Simulation summary

When Br₆CaSr₂ (C2/m) (+0.75% uniaxial strain along [001]) is calculated with rev-vdW-DF2, the calculated energy gap is 4.10 eV.

When S₄Se₂Sn₂Zr (Cm) is calculated with HSE06+D3, the calculated energy gap is 1.21 eV.